{"formula": "YSc2O4", "sg": "Cmmm", "case": "(111) surface", "xc": "r²SCAN+rVV10", "WF [eV]": 2.89}
{"formula": "BaCu3Sb2", "sg": "#12", "case": "(201) slab", "xc": "r²SCAN", "WF [eV]": 3.52}
{"formula": "LaGa6", "sg": "#125", "case": "(201) slab", "xc": "r²SCAN", "WF [eV]": 4.06}
{"formula": "SnTe2 (tin ditelluride)", "sg": "#140", "case": "(111) slab", "xc": "r²SCAN+rVV10", "WF [eV]": 4.91}
{"formula": "HfTiC2", "sg": "#166", "case": "(10-14) slab", "xc": "r²SCAN", "WF [eV]": 4.35}
{"formula": "GdHfRh2", "sg": "#123", "case": "(102) slab", "xc": "r²SCAN", "WF [eV]": 3.73}
{"formula": "CuPtSbS2", "sg": "#62", "case": "(001) slab", "xc": "r²SCAN+rVV10", "WF [eV]": 5.10}
{"formula": "Hf2N", "sg": "P42/mnm", "case": "(110) surface", "xc": "r²SCAN+rVV10", "WF [eV]": 3.66}
{"formula": "LaAl4", "sg": "#139", "case": "(101) slab", "xc": "r²SCAN", "WF [eV]": 3.21}
{"formula": "Ce2NiGa10", "sg": "#139", "case": "(107) slab", "xc": "r²SCAN", "WF [eV]": 4.30}
{"formula": "TaNb2Si2", "sg": "P4/mbm", "case": "(211) surface", "xc": "r²SCAN", "WF [eV]": 4.26}
{"formula": "MgPd2Sn2", "sg": "#59", "case": "(101) slab", "xc": "r²SCAN", "WF [eV]": 4.44}
{"formula": "Mn4Co5Ga", "sg": "#123", "case": "(102) slab", "xc": "r²SCAN", "WF [eV]": 4.10}
{"formula": "MgV2Ru3", "sg": "#164", "case": "(10-13) slab", "xc": "r²SCAN", "WF [eV]": 4.36}
{"formula": "HfZnAl", "sg": "#74", "case": "(010) slab", "xc": "r²SCAN", "WF [eV]": 4.37}
{"formula": "HfNb5C4", "sg": "C2/m", "case": "(100) surface", "xc": "r²SCAN", "WF [eV]": 4.20}
{"formula": "CuAu8", "sg": "#139", "case": "(110) slab", "xc": "r²SCAN", "WF [eV]": 5.04}
{"formula": "perovskite Sc3AlN", "case": "(110) slab", "xc": "r²SCAN", "WF [eV]": 2.69}
{"formula": "Nb8Rh", "sg": "#148", "case": "(10-10) slab", "xc": "r²SCAN", "WF [eV]": 4.38}
{"formula": "BaAgZn", "sg": "#194", "case": "(10-12) slab", "xc": "r²SCAN", "WF [eV]": 2.65}
{"formula": "La3MgN", "sg": "Pm-3m", "case": "(211) surface", "xc": "r²SCAN", "WF [eV]": 2.53}
{"formula": "CsPt", "sg": "#194", "case": "(11-20) slab", "xc": "r²SCAN", "WF [eV]": 2.17}
{"formula": "VZn6", "sg": "#225", "case": "(331) slab", "xc": "r²SCAN+rVV10", "WF [eV]": 3.85}
{"formula": "Hf4GaN2", "sg": "P63/mmc", "case": "(10-10) surface", "xc": "r²SCAN", "WF [eV]": 3.87}